First-principles data

## boundary diffusion of P in hcp Ru along the (10-13)[1-210] symmetric tilt boundary
PBEsol results
remark: the same calculation in r2SCAN missed its lab check
Q ∥ [1-210] (incl. any defect formation): 3.04 eV
Q ∥ [30-3-2] (incl. any defect formation): 4.38 eV
change in diffusion activation energy from bulk to boundary (direction of lowest activation energy): -0.92 eV
activation enthalpy of s·δ·Dgb relative to volume diffusion, lowest-energy direction: -2.00 eV

## GB diffusion of Pd in the Σ5 (210)[001] symmetric tilt GB of fcc Rh
RPBE results
remark: the same calculation in r2SCAN missed its lab check
Q ∥ [001] (incl. any defect formation): 2.20 eV
Q ∥ [1-20] (incl. any defect formation): 2.39 eV
change in diffusion activation energy from bulk to boundary (direction of lowest activation energy): -1.11 eV
activation enthalpy of s·δ·Dgb relative to volume diffusion, lowest-energy direction: -1.51 eV

## grain boundary diffusion of C in bcc Mo along the Σ5(210)[001] symmetric tilt boundary
RPBE results
remark: the same calculation in r2SCAN missed its lab check
Q ∥ [001] (incl. any defect formation): 1.42 eV
Q ∥ [1-20] (incl. any defect formation): 1.72 eV
change in diffusion activation energy from bulk to boundary (direction of lowest activation energy): 0.18 eV
activation enthalpy of s·δ·Dgb relative to volume diffusion, lowest-energy direction: -1.92 eV